Compound & Symmetry & Functional & Result \\
\hline
MgHf4Zr5 intermetallic & #123 & DFT (r2SCAN) & interband ε2 (0.5 eV) 77; interband ε2 (0.75 eV) 43; interband ε2 (1 eV) 37; interband ε2 (1.25 eV) 31; interband ε2 (1.5 eV) 27; interband ε2 (2 eV) 19 \\
HfAu5 intermetallic & #65 & DFT (r2SCAN) & interband ε2 (0.5 eV) 65; interband ε2 (0.75 eV) 43; interband ε2 (1 eV) 27; interband ε2 (1.25 eV) 19; interband ε2 (1.5 eV) 17; interband ε2 (2 eV) 13 \\
Zr6P2S & #12 & DFT (r2SCAN) & interband ε2 (3 eV) 13; interband ε2 (5 eV) 9.6 \\
Y2AlSn2 intermetallic & #127 & DFT (r2SCAN) & interband ε2 (0.5 eV) 48; interband ε2 (0.75 eV) 34; interband ε2 (1 eV) 23; interband ε2 (1.25 eV) 21; interband ε2 (1.5 eV) 30; interband ε2 (2 eV) 25 \\
Ba2Pt4AuSn3 intermetallic & #115 & DFT (r2SCAN) & interband ε2 (3 eV) 8.0; interband ε2 (5 eV) 6.3 \\
WFe2Ni2 intermetallic & #12 & DFT (r2SCAN) & interband ε2 (3 eV) 26; interband ε2 (5 eV) 9.6 \\
TmAgGe & P-62m & DFT (r2SCAN) & interband ε2 (3 eV) 21; interband ε2 (5 eV) 7.4 \\
Mg3In2Sn intermetallic & #123 & DFT (r2SCAN) & interband ε2 (3 eV) 7.8; interband ε2 (5 eV) 1.5 \\
potassium silver magnesium fluoride K3Ag2MgF9 & #123 & DFT (r2SCAN) & interband ε2 (0.5 eV) 12; interband ε2 (0.75 eV) 7.7; interband ε2 (1 eV) 4.0; interband ε2 (1.25 eV) 2.1; interband ε2 (1.5 eV) 2.1; interband ε2 (2 eV) 0.45 \\
strontium nickel boride SrNi12B6 & #166 & DFT (r2SCAN) & interband ε2 (3 eV) 9.8; interband ε2 (5 eV) 6.9 \\
CoAl2 intermetallic & #123 & DFT (r2SCAN) & interband ε2 (0.5 eV) 2.7; interband ε2 (0.75 eV) 4.5; interband ε2 (1 eV) 7.2; interband ε2 (1.25 eV) 8.2; interband ε2 (1.5 eV) 4.7; interband ε2 (2 eV) 5.3 \\
scandium telluride ScTe2 & #71 & r2SCAN+rVV10 & interband ε2 (3 eV) 18; interband ε2 (5 eV) 6.3 \\
Y2Ni2Cu intermetallic & #15 & DFT (r2SCAN) & interband ε2 (3 eV) 13; interband ε2 (5 eV) 5.6 \\
Ti9C2N4 & #165 & DFT (r2SCAN) & interband ε2 (0.5 eV) 54; interband ε2 (0.75 eV) 36; interband ε2 (1 eV) 32; interband ε2 (1.25 eV) 22; interband ε2 (1.5 eV) 17; interband ε2 (2 eV) 19 \\
Au7Sn3 intermetallic & #12 & DFT (r2SCAN) & interband ε2 (3 eV) 8.8; interband ε2 (5 eV) 5.0 \\
Zr2Ga intermetallic & #140 & DFT (r2SCAN) & interband ε2 (3 eV) 11; interband ε2 (5 eV) 8.2 \\